According to DFT-PBEsol, a neutral Ga-on-In antisite (Ga_In) in AlInGa2P4 (aluminum indium gallium phosphide) (I-42m) (32-atom cell, chemical potentials of the pure elements) has a defect formation energy of -0.37 eV. According to GW (G0W0@PBE), In3GaS4 (Pm) has a calculated band gap of 1.84 eV. According to r²SCAN+D3(BJ), a neutral Se vacancy (site 2 of 4) in NbW3Se8 (Pmm2) (24-atom cell) has a mean outward shift of the defect site's first shell of neighbours of -0.190 Å and a largest shift of a host atom of 0.261 Å. According to DFT-PBEsol, a (11-20) slab of TiIn intermetallic (P-6m2) (thickness t = 7.7 Å) has a density of states within about 0.2 eV of the Fermi level of 1.214 states/eV per atom, a spin polarisation near the Fermi level of 13.06 % and a largest spin moment on one atom of 0.707 μB. At the DFT-PBE level, the (100) surface of PdAg2 (C2/m) (4.6 Å film) shows a density of states within about 0.2 eV of the Fermi level of 0.396 states/eV per atom. At the MACE-MPA-0 (machine-learned potential) level, ZnPb3 intermetallic (Pm-3m) shows an elastic Debye temperature of 98.43 K. At the HSE06@PBE level, the (0001) surface of α-quartz SiO2 (P3121) (7.3 Å film) shows an electron affinity of 4.34 eV. In the lab, SiO2 (amorphous) shows an electron affinity of 0.9 eV (298 K). According to PW91, the Mo2GeSi3 (010) surface (Amm2) (thickness t = 9.1 Å) has a work function of 4.41 eV. According to DFT-PBE, the (010) surface of ottemannite Sn2S3 (Pnma) (3.8 Å film) (remark: doubtful: it includes the strain energy of another functional's geometry) has a surface energy of 0.20 J/m². According to PET-OMat-S+D3(BJ) (machine-learned potential), the (11-20) surface of CuPt-ordered InGaAs2 (R3m) (6.2 Å film) has a surface energy of 0.71 J/m². At the PET-OMAD-S (machine-learned potential) level, a (110) slab of HfZrC2 (hafnium zirconium carbide) (P4/mmm) (thickness t = 9.2 Å) shows a surface energy of 1.87 J/m². According to HSE06@PBE, a sheet of Ga2SeS (P63mc) (2 layers) has a calculated smallest direct gap of 2.668 eV. At the DFT-PBE level, a F dopant on an O site (F_O) (next to 1 In) in Ba3In2O6 (barium indium oxide) (I4/mmm) (with 16.7% fluorine) (remark: doubtful) shows a net spin moment of the cell of 0.444 μB and a largest spin moment on one atom of 0.252 μB. According to DFT-PBEsol, Si substituting for Al in α-AlF3 (R-3c) (1 in 8) has a net spin moment of the cell of 1 μB and a largest spin moment on one atom of 0.397 μB. According to DFT (LDA), InGaAl2Se6 (indium gallium aluminum selenide) (R3) has a shear modulus (Hill average) of 29.42 GPa, a Young's modulus (Hill average) of 78.00 GPa, a highest zone-centre vibration of the computed cell of 304.8 cm⁻¹, an energy of mixing from GaAlSe3 and InAlSe3 in the R32 structure of 2.515 meV/atom, a Poisson's ratio (Hill average) of 0.326 and a longitudinal speed of sound in a polycrystal of 4.541 km/s. At the DFT-PBE level, a neutral Li vacancy (V_Li) in alpha-LiAlO2 (64-atom cell, chemical potentials of the pure elements) shows a defect formation energy of 4.81 eV. At the DFT-PBEsol level, a neutral Zr-on-Ta antisite (Zr_Ta) (site 2 of 2) in ZrTa4C5 (zirconium tantalum carbide) (R-3m) (40-atom cell, chemical potentials of the pure elements) shows a defect formation energy of -0.46 eV. According to DFT (LDA), a (010) slab of LiZrNbCu intermetallic (Pmm2) (thickness t = 15.2 Å) (remark: doubtful: it includes the strain energy of another functional's geometry) has a surface energy of 1.71 J/m². According to DFT-PBE, a sheet of Hf2ZrSe6 has an ionization potential of 5.45 eV. At the rev-vdW-DF2 level, a neutral S-on-Mo antisite (next to 5 S and 1 Se) in W2Mo2S5Se3 (Pm) (24-atom cell) shows a calculated widest gap near the Fermi level of 0.322 eV and a calculated gap between filled and empty levels of 0.000 eV. At the GW (G0W0@PBE) level, WMo3Se3S3Te2 (Pm) shows a calculated band gap of 0.94 eV. According to DFT-r2SCAN, Ni3Sn2Sb2 (C2/m) has a density of states within about 0.2 eV of the Fermi level of 0.368 states/eV per atom. At the revPBE level, an Ir dopant on a Ru site (Ir_Ru) in rutile RuO2 (substituted fraction x = 1/8) shows a density of states within about 0.4 eV of the Fermi level of 0.572 states/eV per atom. At the PW91 level, a B dopant on a C site (B_C) in LiC (lithium carbide) (Immm) (substituted fraction x = 1/16) shows a calculated widest gap near the Fermi level of 1.697 eV and a calculated gap between filled and empty levels of 1.011 eV.